Task: estimate the HSE result for the point defect N$_{\mathrm{Si}}$ in orthorhombic beryllium silicon nitride (#33).
Answer: (2-/3-) level relative to the valence band maximum 4.79 eV and (2-/3-) level's depth below the conduction band minimum 1.71 eV

Task: estimate the r2SCAN with HSE06 band edges result for the point defect As$_{\mathrm{O}}$ in B-tantalum pentoxide (#15) (at (0.11, 0.45, 0.97), Wyckoff 8f) (remark: further charges may be stable).
Answer: (3+/1-) level relative to the valence band maximum 3.58 eV and (3+/1-) level's depth below the conduction band minimum 1.11 eV

Q: What does r2SCAN with HSE06 band edges give for La on Sr's site in Ba3Sr4O7 (Immm) (site 4i at 0 0 0.43)?
A: The (1+/0) level relative to the valence band maximum is 3.85 eV and the donor ionization energy (1+/0) is 0.00 eV.

Q: What does DD-RSH-CAM give for the point defect V$_{\mathrm{O}}$ in benitoite-type KMgP$_3$O$_9$ (12l site at (0.07, 0.41, 0.12)) (remark: further charges may be stable)?
A: The (2+/1+) level relative to the valence band maximum is 3.52 eV, the (2+/1+) level's depth below the conduction band minimum is 6.60 eV, the (1+/0) level relative to the valence band maximum is 3.77 eV and the donor ionization energy (1+/0) is 6.36 eV.

Task: estimate the DD-RSH-CAM result for vanadium incorporated on the Zr sublattice in hexagonal K$_2$ZrSi$_3$O$_9$ (#176).
Answer: (1+/0) level relative to the valence band maximum 2.08 eV, donor ionization energy (1+/0) 7.05 eV, acceptor ionization energy (0/1-) 4.15 eV, (0/1-) level's depth below the conduction band minimum 4.98 eV, (1-/2-) level relative to the valence band maximum 7.66 eV and (1-/2-) level's depth below the conduction band minimum 1.46 eV

Q: What does PBE0 give for the (V$_{\mathrm{O}}$ + V$_{\mathrm{O}}$) complex in α-alumina (#167) (remark: v_O–v_O(-4) may not be converged; the host may rearrange around v_O–v_O(-4))?
A: The (2-/4-) level relative to the valence band maximum is 8.48 eV.

Q: What does HSE give for the point defect H$_{\mathrm{i}}$ in monoclinic Sr$_2$In$_2$O$_5$ (#12)?
A: The (1+/0) level relative to the valence band maximum is 3.01 eV and the donor ionization energy (1+/0) is 0.02 eV.

Q: What does r2SCAN with HSE06 band edges give for the point defect V$_{\mathrm{Al}}$ in chalcopyrite Ga$_{0.5}$Al$_{0.5}$P (remark: further charges may be stable)?
A: The (3+/1+) level relative to the valence band maximum is 0.63 eV, the (3+/1+) level's depth below the conduction band minimum is 1.65 eV, the (1+/1-) level relative to the valence band maximum is 1.11 eV, the (1+/1-) level's depth below the conduction band minimum is 1.17 eV, the (1-/2-) level relative to the valence band maximum is 1.19 eV and the (1-/2-) level's depth below the conduction band minimum is 1.10 eV.

Task: estimate the HSE result for the point defect V$_{\mathrm{Ga}}$ in tetragonal ordered Ga$_{0.75}$Al$_{0.25}$P (#121) (crystallographic site 4d, (x, y, z) = (0, 0.5, 0.25)) (remark: further charges may be stable).
Answer: (3+/1+) level relative to the valence band maximum 0.52 eV, (3+/1+) level's depth below the conduction band minimum 1.77 eV, (1+/2-) level relative to the valence band maximum 1.13 eV, (1+/2-) level's depth below the conduction band minimum 1.16 eV, (2-/3-) level relative to the valence band maximum 1.48 eV and (2-/3-) level's depth below the conduction band minimum 0.81 eV

Task: estimate the HSE result for the point defect V$_{\mathrm{O}}$ in hexagonal Ba$_4$Ta$_2$O$_9$ (#176) (remark: further charges may be stable; From another starting structure this defect rearranged the whole cell, so a lower form exists, its energies are upper limits, and its levels may be wrong).
Answer: (2+/1+) level relative to the valence band maximum 3.22 eV, (2+/1+) level's depth below the conduction band minimum 2.37 eV, (1+/0) level relative to the valence band maximum 3.77 eV, donor ionization energy (1+/0) 1.82 eV, acceptor ionization energy (0/1-) 5.33 eV and (0/1-) level's depth below the conduction band minimum 0.26 eV

Task: estimate the r2SCAN with HSE06 band edges result for N on Al's site in Al17O21N3 (P1) (site 1a at 0.74 0.37 0.51) (remark: further charges may be stable).
Answer: (1+/0) level relative to the valence band maximum 1.08 eV, donor ionization energy (1+/0) 4.79 eV, acceptor ionization energy (0/1-) 3.24 eV, (0/1-) level's depth below the conduction band minimum 2.63 eV, (1-/2-) level relative to the valence band maximum 3.77 eV and (1-/2-) level's depth below the conduction band minimum 2.10 eV

Task: estimate the DD-RSH-CAM result for the point defect V$_{\mathrm{O}}$ in trirutile zinc tantalate (crystallographic site 4f, (x, y, z) = (0.31, 0.31, 0)) (remark: further charges may be stable).
Answer: (2+/0) level relative to the valence band maximum 4.21 eV and (2+/0) level's depth below the conduction band minimum 1.25 eV

Task: estimate the HSE result for the point defect C$_{\mathrm{i}}$ in orthorhombic hafnium oxide (HfO$_2$) (#29) (remark: further charges may be stable).
Answer: (0/2-) level relative to the valence band maximum 3.75 eV and (0/2-) level's depth below the conduction band minimum 2.33 eV

Q: What does r2SCAN with HSE06 band edges give for Ga on Ta's site in Sr2GaTaO6 (I4/m) (remark: further charges may be stable)?
A: The (1-/2-) level relative to the valence band maximum is 1.22 eV and the (1-/2-) level's depth below the conduction band minimum is 4.44 eV.

Task: estimate the DD-RSH-CAM result for the point defect V$_{\mathrm{As}}$ in monoclinic Sr$_3$Al$_2$As$_4$ (#15) (at (0.16, 0.08, 0.57), Wyckoff 8f) (remark: further charges may be stable).
Answer: acceptor ionization energy (0/1-) 1.43 eV and (0/1-) level's depth below the conduction band minimum 0.48 eV

Task: estimate the HSE result for F on Te's site in Sr3TeS2 (Immm).
Answer: (1+/0) level relative to the valence band maximum 2.40 eV and donor ionization energy (1+/0) 0.24 eV